Computed values

A neutral Fe vacancy in CaFeOSe [Pnma] (32-atom cell, from the pure elements) was studied in HSE (remark: doubtful: it includes the strain energy of another functional's geometry), where its E_f equals 2.72 eV.
Within r²SCAN-L, a neutral Pd vacancy (V_Pd) (site 4 of 4) in Pd₉Au₂Ag [P4/mmm] (24-atom cell, from the pure elements) (remark: doubtful: it includes the strain energy of another functional's geometry) is found to have an E_f of 0.93 eV.
A neutral Cd vacancy (V_Cd) (site 1 of 2) in MgCd₂Zn₃S₆ [P3m1] (48-atom cell, from the pure elements) was studied in r²SCAN (remark: doubtful), where its E_f equals 4.07 eV.
Within r²SCAN, a neutral P interstitial (Pᵢ) in GaAl₂N₂P [P3m1] (24-atom cell, from the pure elements) is found to have an E_f of 4.14 eV.
A neutral Ge vacancy (V_Ge) in Mg₃Rh₃Ge [R-3m] (28-atom cell, from the pure elements) was studied in GGA-PBEsol, where its E_f equals 3.70 eV.
A neutral Sc vacancy in Sc3SiC [Pm-3m] (40-atom cell, from the pure elements) was studied in SevenNet-0 (machine-learned potential), where its E_f equals 2.02 eV.
A neutral Au vacancy (V_Au) (14-fold site) in CaPd₄Au₈ [C2/m] (26-atom cell, from the pure elements) was studied in r²SCAN, where its E_f equals 0.85 eV.
Within GGA-PBEsol, neutral antisite Co on the Sn sublattice (Co_Sn) in Fe₂CoSnN [P4/mmm] (30-atom cell, from the pure elements) is found to have an E_f of 0.17 eV.